DFT results

| Crystal | Space group | Case | Theory | Result |
|---|---|---|---|---|
| Ta2MoSe4Te2 | P3m1 | -2.4% uniaxial strain along [11-20] | rVV10 | theoretical band gap 0.00 eV |
| orthorhombic BiHf2NaO6 | Imm2, orthorhombic | -1% axial strain in the [001] direction | evGW0@PBEsol | theoretical smallest direct gap 4.596 eV |